Simulation summary

Compound  Case  Theory  Remark  Result
lone calcium adatom on suspended monolayer 1H-WS2 with one W and three of its coordinating S atoms missing, cut from the upper surface  landing site when arriving from above  r2SCAN+rVV10  this method missed its lab check  height above the sheet's mid-plane 1.07 Å
single Zr atom on freestanding 1H-MoS2 monolayer with two adjacent S vacancies in the top S layer  adsorbed from below  r2SCAN+rVV10  this method missed its lab check  height above the sheet's mid-plane -3.18 Å
K adatom on a free-standing GaSe monolayer containing a single top-layer Se vacancy  adsorbed from below  r2SCAN+rVV10  this method missed its lab check  height above the sheet's mid-plane -4.81 Å
one Mo atom on a substrate-free 1H-WS2 single layer with an isolated S vacancy in the upper atomic plane of S  landing site when arriving from above  r2SCAN+rVV10  this method missed its lab check  height above the sheet's mid-plane 1.98 Å
one cesium atom on an unsupported 1T-phase PtS2 monolayer with one sulfur vacancy on the upper side  saddle-point geometry for through-sheet diffusion  r2SCAN+rVV10  -  height above the sheet's mid-plane -0.04 Å; Bader charge of Cs 0.78 e; Hirshfeld moment of Cs 0.02 μB; net spin moment 1 μB; shortest Cs-Pt distance 3.10 Å; shortest Cs-S distance 3.32 Å
one Y atom on a substrate-free 1H-WS2 single layer with an isolated S vacancy in the upper atomic plane of S  saddle-point geometry for through-sheet diffusion  r2SCAN+rVV10  -  height above the sheet's mid-plane -0.60 Å; Bader charge of Y 1.56 e; Hirshfeld moment of Y 0.19 μB; net spin moment 1 μB; shortest Y-S distance 2.41 Å; shortest Y-W distance 2.56 Å
one Au atom on free-standing monolayer 1H-MoS2 with one S vacancy in the top face, under 6% biaxial tensile strain  adsorbed from below  r2SCAN+rVV10  this method missed its lab check  height above the sheet's mid-plane -3.63 Å
single Na atom on freestanding 1H-MoS2 monolayer with two adjacent S vacancies in the top S layer  adsorbed from below  r2SCAN+rVV10  this method missed its lab check  height above the sheet's mid-plane -3.61 Å